compound; symmetry; case; functional; remark; density of states within about 0.2 eV of the Fermi level [states/eV per atom]
tetragonal Y4Ag3Zn; P4/mmm; (110) surface, film 5.0 angstroms in thickness; HSE06; doubtful; 0.816